First-principles data

Crystal  Symmetry  Case  Method  Mean Fermi velocity [×10⁵ m/s]
cubic Pt$_3$O$_4$  Pm$\bar{3}$n, No. 223  geometry optimized at the r²SCAN level  HSE  5.66
orthorhombic CaCd$_2$  Imma, No. 74  crystal structure from r²SCAN, cell edges a, b, c in order of increasing length  r2SCAN + spin-orbit coupling  6.89
L12 LuPt3  Pm-3m  r2SCAN structure  LAK  5.43
tetragonal LiPdH  P4/mmm, No. 123  geometry optimized at the r²SCAN level  HSE  11.7
Ba5Al5Pb  P-6m2  r2SCAN structure  r²SCAN  5.11
orthorhombic LaRh$_3$Si$_2$  Imma, No. 74  r²SCAN meta-GGA geometry, axes labelled b, a, c from longest to shortest  r²SCAN  5.64
D019 LaAl$_3$  -  geometry optimized at the r²SCAN level  GGA-PBEsol  5.53
Nb2C  Pnma  r2SCAN structure, axes b < c < a  LAK  4.30